[r²SCAN+rVV10] barium hexafluoroarsenate (P1, triclinic): highest phonon frequency = 784 cm-1, highest longitudinal phonon frequency at gamma = 784 cm-1, mean phonon frequency = 334 cm-1, Debye temperature of the mean phonon frequency = 640 K, widest phonon gap = 88 cm-1, zero point energy = 62.1 meV/atom
[DFT-r2SCAN] AgSe2 (Pnnm): highest phonon frequency = 288 cm-1, mean phonon frequency = 116 cm-1, Debye temperature of the mean phonon frequency = 223 K, widest phonon gap = 123 cm-1, zero point energy = 21.6 meV/atom, isochoric specific heat at 298 K = 0.272 J/(g K)